{"formula": "MgPtO3", "sg": "P2_1/c", "xc": "r²SCAN", "lattice thermal conductivity along the most conductive direction at 300 K (BTE, r2SCAN) [W m⁻¹ K⁻¹]": 19.89}
{"formula": "LuAgMgTe3", "sg": "R3m", "xc": "HSE", "computed bandgap energy [eV]": 2.03}
{"formula": "MgMn(CN2)2", "sg": "R-3m", "xc": "r²SCAN", "mean atomic volume [A^3/atom]": 11.1}
{"formula": "BaTiO(TeO3)2", "sg": "Ama2", "xc": "r²SCAN+rVV10", "mean atomic volume [A^3/atom]": 14.7}
{"formula": "Be2Al", "sg": "P6_3/mmc", "xc": "r²SCAN", "formation enthalpy [eV per atom]": 0.06}
{"formula": "InAlTe2I2", "sg": "Pc", "xc": "r²SCAN+rVV10", "formation enthalpy [eV per atom]": -0.58}
{"formula": "CaAl2C2", "sg": "P-3m1", "xc": "r²SCAN", "computed Eg (direct) [eV]": 2.22}
{"formula": "Li2TiO3", "sg": "R-3c", "xc": "HSE06, of the electrons alone, at long wavelengths", "double refraction": 0.158, "refractive index n": 2.234}
{"formula": "Ca4Nd2Sn2CO", "sg": "P4/mmm", "case": "(001) surface plane", "xc": "r²SCAN", "surface formation energy [J m-2]": 0.96}
{"formula": "C54 titanium disilicide", "case": "(311) surface plane", "xc": "r²SCAN", "surface formation energy [J m-2]": 1.82}
{"formula": "pyrite-type CdSe2", "case": "(511) surface plane", "xc": "r²SCAN", "surface formation energy [J m-2]": 0.37}
{"formula": "Mg2HgTe3", "sg": "P3m1", "case": "(11-20) surface", "xc": "r²SCAN+rVV10", "ionisation energy [eV]": 5.61}
{"formula": "Si20BC18N", "sg": "Pmm2", "xc": "r²SCAN", "computed bandgap energy [eV]": 1.28}
{"formula": "La16Al15SbO48", "sg": "R3", "case": "(11-20) surface", "xc": "r²SCAN", "surface formation energy [J m-2]": 1.32}
{"formula": "Ti8Ir5Ag3Sn6As2", "sg": "I-43m", "xc": "HSEsol", "magnetization M [μB/atom]": 0.00}
{"formula": "t-zirconia", "xc": "DD-r²SCANH with spin-orbit coupling", "DD-r2SCANH minimum direct gap minus fundamental gap [eV]": 0.08}
{"formula": "Mg2Au", "sg": "P4/nmm", "case": "(001) surface plane", "xc": "r²SCAN", "surface formation energy [J m-2]": 0.75}
{"formula": "HgAl2SiAs4", "sg": "I-42m", "xc": "r²SCAN+rVV10", "bulk modulus B0 [GPa]": 75}
{"formula": "zinc-blende gallium phosphide", "sg": "F-43m", "xc": "HSE", "magnetization M [μB/atom]": 0.00}
{"formula": "Li4ZnGa2", "sg": "R-3m", "xc": "r²SCAN, at 300 K with vibrations", "V(300 K) from r2SCAN with phonon contributions [A^3/atom]": 15.19}
{"formula": "NiGe2SiO7", "sg": "P2_1", "xc": "r²SCAN+U", "formation enthalpy [eV per atom]": -2.08}
{"formula": "HgGa2P3H3Te", "sg": "Cmc2_1", "xc": "HSEsol", "formation enthalpy [eV per atom]": -0.22}
{"formula": "ScAlN2", "sg": "Pna2_1", "xc": "HSEsol", "computed Eg (direct) [eV]": 3.92, "crystallographic density Dx [g/cm3]": 3.52, "signed distance to the hull of all other phases (positive above) [meV per atom]": 194}
{"formula": "Mg2CdSeS2", "sg": "Cmc2_1", "xc": "r²SCAN+rVV10", "lattice contribution to the thermal conductivity along a at 300 K (Boltzmann transport, r2SCAN functional) [W m⁻¹ K⁻¹]": 5.55, "lattice thermal cond. κ_latt ∥ b (T = 300 K, r2SCAN, Boltzmann eq.) [W m⁻¹ K⁻¹]": 6.27, "c-axis lattice thermal conductivity at 300 K from the Boltzmann transport equation with r2SCAN [W m⁻¹ K⁻¹]": 7.46, "κ-weighted median phonon MFP (r2SCAN, BTE, 300 K) [nm]": 137.5, "κL (avg., isotopically pure, 300 K, r2SCAN-BTE) [W m⁻¹ K⁻¹]": 6.58, "r2SCAN BTE 4ph share of heat-carrying phonon scattering at T = 300 K [%]": 13.6}